We ran r²SCAN on LaIrNi [P-6m2] and found that its calculated VBM–CBM gap is 0.00 eV.
We ran GGA-PBEsol on Au [R$\bar{3}$m, No. 166] and found that its phonon-induced electrical resistivity parallel to the basal plane at room temperature is 2.832 μΩ cm, its c-axis electron-phonon resistivity at room temperature is 3.001 μΩ cm, its dimensionless electron–phonon coupling λ$_{el}$-ph is 0.196 and its mean free path of electrons at room temperature is 30.74 nm. Measurements on Au (Fm-3m) find an electron–phonon coupling constant of 0.13 (femtosecond pump-probe reflectivity). Measurements on Au (fcc, Fm-3m) find a resistivity of 2.22 μΩ cm (298 K) and a resistivity of 2.4 μΩ cm (293 K).
When intermetallic V$_{6}$MoRh [Cmmm, No. 65] is calculated with HSE, the calculated VBM–CBM gap is 0.00 eV.
When InGaTe3 [P21/m] is calculated with HSE06+D3(BJ) (remark: without LO-TO splitting), the maximum zone-center phonon frequency (no LO-TO splitting) is 235 cm^-1.